DFT results

6-atom Cu cluster on θ-TaN(0001) terminated by one monolayer of NH in the next N positions, unreacted on the surface by RPBE (remark: the same calculation in r2SCAN+rVV10 missed its lab check; a lower flat form between the capping groups may have been missed; an idealized termination) => energy of the heaped or upright form less the flat-lying form 0.17 eV
Ti_4/ML-MoS2 (ML = monolayer), unreacted on the surface by DFT-PBEsol (remark: the same calculation in r2SCAN+rVV10 missed its lab check; rests on an intact structure that is metastable against reacting with the surface) => energy of the heaped or upright form less the flat-lying form 0.45 eV